r2SCAN predicts that delafossite ScCuO2 (R-3m) (-2.4% uniaxial strain along [1-100], other dimensions held) (remark: without LO-TO splitting) has a highest optical phonon frequency at Γ of 716 cm^-1.
SCAN gives W3Co (Pm-3n) a density of states within about 0.2 eV of the Fermi energy of 0.888 states/eV per atom, a spin polarisation in the vicinity of the Fermi level of -25.48 % and a maximum local spin moment of 1.619 Bohr magnetons.
HSE03 gives CdHgSe2 (P4/mmm) a calculated bandgap of 0.00 eV.
r2SCAN gives MgZn2Cd4O7 (Imm2) a Cd–neighbour distance averaged over the 4 closest atoms of 2.192 Å.
HSE06 gives cubic RhMnTe (F-43m, #216) (remark: without LO-TO splitting) a highest optical phonon frequency at Γ of 194 cm^-1.
TM predicts that Mg2SnSiP4 (I-4) has a calculated bandgap of 1.68 eV.
r2SCAN predicts that tetragonal AlIn<sub>3</sub>As<sub>4</sub> (P-4m2, #115) has an average volume per atom of 26.9 A^3/atom.
r2SCAN gives trigonal Zn<sub>5</sub>CdS<sub>5</sub>Se (P3m1, #156) a calculated bandgap of 1.80 eV.
N12-SX predicts that Ag2ZnSnS4 (I-42m) has a calculated bandgap of 1.42 eV.
WC predicts that hexagonal ZrK<sub>2</sub>H<sub>6</sub> (P-62m, #189) has a hole effective mass (harmonic mean over directions) of 2.696 m₀, a G<sub>VRH</sub> of 23.72 GPa, a Young's modulus (Voigt–Reuss–Hill average) of 58.76 GPa, an elastic tensor component C<sub>11</sub> of 66.64 GPa and an elastic tensor component C<sub>12</sub> of 22.52 GPa.
HSE06+D3(BJ) gives monoclinic zirconium triselenide (P2<sub>1</sub>/m, #11) (biaxial ε<sub>∥</sub> = +1.5%, (001) plane) a calculated direct band gap of 1.271 eV, an E(ε) − E(0) of 4.383 meV atom⁻¹ and a mean biaxial stress (tension positive) of 2.021 GPa.
PBEsol gives monoclinic Ag<sub>2</sub>RbCs<sub>3</sub>P<sub>2</sub> (Pm, #6) an isotropic aggregate V<sub>S</sub> of 1.284 km/s and an elastic-constant Debye temperature T<sub>D</sub> of 134.2 K.
HSE06 predicts that trigonal SnPb<sub>5</sub>S<sub>4</sub>Se<sub>2</sub> (P-3m1, #164) (biaxial ε<sub>∥</sub> = +1.2%, (11-20) plane) has a calculated direct band gap of 0.690 eV.
PBEsol predicts that triclinic Zn<sub>4</sub>Si<sub>3</sub>GeN<sub>8</sub> (P1, #1) has a G<sub>VRH</sub> of 113.0 GPa, a Young's modulus (Voigt–Reuss–Hill average) of 285.5 GPa, a highest Γ-point phonon frequency of the simulation cell of 895.6 cm^-1, a formation energy referenced to the Pna21 phases of ZnSiN<sub>2</sub> and ZnGeN<sub>2</sub> of 3.913 meV atom⁻¹, a VRH Poisson's ratio of 0.264 and an isotropic aggregate V<sub>P</sub> of 8.194 km/s.
r2SCAN gives triclinic CuSc<sub>3</sub>O<sub>6</sub> (P-1, #2) (biaxial ε<sub>∥</sub> = +3%, (010) plane) a lowest zone-centre optic mode frequency (negative when imaginary) of 154.1 cm^-1.
BEEF-vdW gives cubic Ir<sub>7</sub>V (Fm-3m, #225) a ΔH<sub>f</sub> of -0.22 eV atom⁻¹.
r2SCAN gives Ra2YMoO6 (Fm-3m) (+1.5% biaxial strain in the (001) plane) (remark: without LO-TO splitting) a highest optical phonon frequency at Γ of 733 cm^-1.
r2SCAN predicts that tetragonal Ga<sub>2</sub>S<sub>2</sub>Te (I4<sub>1</sub>md, #109) (-1.5% [100] uniaxial strain) (remark: without LO-TO splitting) has a highest optical phonon frequency at Γ of 386 cm^-1.
PBEsol gives monoclinic AgCu<sub>2</sub>Lu<sub>3</sub>O<sub>6</sub> (C2/m, #12) a static dielectric constant ε<sub>0</sub> of 11.7.
PET-OMat-S (machine-learned potential) gives Co3Ag2Ni (C2/m) a K<sub>0</sub> of 142 GPa.
PBEsol predicts that tetragonal In<sub>3</sub>LiP<sub>2</sub>Se<sub>2</sub> (P-4m2, #115) has an average volume per atom of 25.5 A^3/atom.
HSE06 gives tetragonal MgNaCsSe<sub>2</sub> (I-4m2, #119) a strong optical absorption onset E<sub>onset</sub> at 10 μm⁻¹ of 4.232 eV, an optical reflectivity at a wavelength of 589 nm of 12.15 %, a refractive index at a wavelength of 589 nm of 2.070, an imaginary part of the refractive index at 589 nm of 0.000, a refractive index at a wavelength of 193 nm of 2.127 and an imaginary part of the refractive index at 193 nm of 1.289.
PBEsol predicts that trigonal Ga<sub>2</sub>Zn<sub>2</sub>YSr (P-3m1, #164) has a room-temperature resistivity of 28.9 μΩ·cm.
TPSSh predicts that Mg3BN3 (P4/mmm) (+1% biaxial strain in the (001) plane) has a calculated bandgap of 0.80 eV.